First-principles data

Crystal; System; Theory; Remark; Result
gas-phase ligand metathesis Sb(N(CH3)2)3 + Si2H6 → SbH(N(CH3)2)2 + CH3N(CH3)SiH2SiH3; -; PW6B95-D3(BJ)//ωB97X-D3(BJ); not checked against measurements; ΔH of reaction at 298 K -24.5 kJ mol⁻¹
interstitial O near the Al2O3/Si(001) interface; 5.2 Å into the amorphous Al2O3 from interface 2, the lower (001) face of Si against Al2O3, bonded to 2 Al + 1 O at charge 0, bonded to 3 Al at charge -2; HISS; "one site in one model; one charge is only metastable; its depth differs with its charge; the same calculation in HSE06 missed its lab check"; ε(0/-2) − E_VBM, Si -0.73 eV